First-principles data

Compound, Case, Theory, Remark, Result
gaseous WCp2H, name: bis(cyclopentadienyl)hydridotungsten, ωB97M-V without VV10//ωB97X-D3(BJ), -, dipole moment 1.08 D
CF2CO(ads) on Ru(0001), -, optB88-vdW//rev-vdW-DF2, the same calculation in rev-vdW-DF2 missed its lab check on binding energies, harmonic free energy of adsorption at 10 Pa (200 °C) -1.82 eV; harmonic free energy of adsorption at 10 Pa (300 °C) -1.53 eV; harmonic free energy of adsorption at 10 Pa (400 °C) -1.24 eV
gas-phase ion-pair dissociation e⁻ + Hf(GeH3)Cl3 → Hf(GeH3)Cl2⁺ + Cl⁻ + e⁻, -, B2GP-PLYP-D3(BJ)//ωB97X-D3(BJ), not checked against measurements, thermochemical threshold energy at 0 K 9.26 eV
amorphous In-Ga-Zn oxide (In:Ga:Zn = 5:1:3), "O atom (bonded to 1 In and 3 Zn at 1.92 to 2.25 Å), defect-free, quenched sample 3", HSE06 on r²SCAN geometries, such values missed their lab check; a learned potential made the glass, quadrupole coupling C_Q of ¹⁷O 3.17 MHz
gas-phase formation of Zn(CH3)Cl and SiH2ClCH3 from Zn(CH3)2 and SiH2Cl2 via ligand exchange, -, ωB97X-D3(BJ), -, reaction entropy at 298 K and 1 bar -2.5 J/(mol K); zero-point contribution to the reaction enthalpy 3.4 kJ/mol
the aqueous half-reaction [VOF2(HF)2(H2O)]⁺ + e⁻ ⇌ [VF4(H2O)2], -, ωB97M-V/SMD//B3LYP-D4 with no outer waters and a literature proton hydration energy, this method missed its lab check; the method's mean absolute error on like measurements is 0.49 V, standard reduction potential vs SHE 3.04 V
single Ag-for-Al substitution 4.3 Å under the mixed Al–Rh termination of RhAl(110), -, r²SCAN+rVV10 on rescaled rev-vdW-DF2 geometries, the same calculation in rev-vdW-DF2 missed its lab check on pure metals, "substitution energy (Ag taken from solid Ag, Al returned to solid Al) 3.02 eV"
molybdenum (111) surface with adsorbed AlF, periodic surface cell of 1.2 square nanometres, rev-vdW-DF2, -, work function (13.3 per nm²) 5.07 eV; mean Bader charge per adsorbate (13.3 per nm²) 0.39 e
the intermediate in the aqueous cleavage of the Si-Cl bond of SiH(SiH3)2-Cl (a cluster model of silicon after a halogen's etch) by water (helped by HF), "3 further explicit waters, etchant at 1 mol/L, associative path; at this point: adduct", ωB97M-V/SMD//B3LYP-D4, -, Si-Cl Wiberg bond order (bond to the leaving group) 0.43; intrinsic atomic orbital charge on the central Si 0.52 e; intrinsic atomic orbital charge on the leaving Cl -0.63 e; Si-O Wiberg bond order (new bond) 0.39
tetragonal (P42/nmc) ZrO2 with In on 12.5% of the cation sites and Ta on 12.5% of the cation sites, "stress-free, one quasi-random Zr24In4Ta4O64 cell", r²SCAN+rVV10, -, density 6.737 g/cm³; effective polar phonon frequency 189 cm-1
alpha-alumina, "H_i–H_i pair, charge +1, spin 1/2, about C1 symmetry, nucleus: Al with 6 O at 1.90 to 1.93 Å and 1 H at 1.98 Å, 1.98 Å from the atom with the most spin", r²SCAN on HSE06 geometries, this charge is never the stable one, quadrupole coupling eQVzz/h of ²⁷Al 0.28 MHz; net spin on the atom (in its Voronoi cell) -0.003 electrons
gas-phase protonolysis TS for Rh(CH2CHCH2)3 + CH3CH(CH3)OH → Rh(CH3CH(CH3)O)(CH2CHCH2)2 + CH3CHCH2, singlet pathway, ωB97X-D3(BJ), -, H-C distance (forming bond) 1.35 Å; H-C Mayer bond order (forming bond) 0.58